DFT results

Q: What does DFT-r2SCAN give for CaLaPdAu (Amm2, no. 38)?
A: The formation energy from the elements is -0.85 eV per atom.

Q: What does r²SCAN+D3(BJ) give for SrAlSnH (P3m1, no. 156)?
A: The formation energy from the elements is -0.56 eV per atom.

Task: estimate the optPBE-vdW result for HfAlSe (P4/nmm, no. 129).
Answer: formation energy from the elements -0.78 eV per atom

Task: estimate the PET-MAD-S 1.6 (machine-learned potential) result for BAl₅N₄P₂ (P3m1, no. 156).
Answer: formation energy from the elements -1.07 eV per atom